Computed values

At the r²SCAN level, InAlN2 [P-6m2] (remark: doubtful) shows an energy of formation of -0.50 eV per atom.

At the GGA-PBEsol level, LiNaCo2O4 [C2/m] shows a mean distance from the Na site to its 6 nearest neighbours of 2.239 Å.

At the GFN1-xTB (tight binding) level, a freestanding sheet of NbSSe (in-plane εxx = εyy = +1%) (remark: without LO-TO splitting) shows a top optical phonon of 317 cm⁻¹.

At the r²SCAN level, InGa5P3As3 [P3m1] shows an energy of formation of -0.45 eV per atom.

At the r²SCAN level, LaScBr4Cl2 [Pm] shows a lattice constant a of 8.599 Å, a lattice constant b of 3.783 Å, a lattice constant c of 8.758 Å, a density of 3.744 g/cm³, a mean distance to the nearest neighbour of 2.790 Å and a β of the conventional cell of 116.6 °.

According to rev-vdW-DF2, MgGe2Sn3O6 [P4mm] (on the lattice of MgCd2Sn3O6) has a mean electron mass of 0.69 electron masses.

At the r²SCAN level, Cd3B2Ge3C2 [P-6m2] shows a density of states within about 0.2 eV of the Fermi level of 0.322 states/eV per atom.

At the PBE+D3(BJ) level, WMoS4 [Cm] (-1.2% biaxial strain in the (100) plane) shows a hole mass (harmonic mean over directions) of 0.725 m_e, an energy relative to the unstrained cell of 4.872 meV/atom and a mean in-plane stress, positive in tension of -3.657 GPa.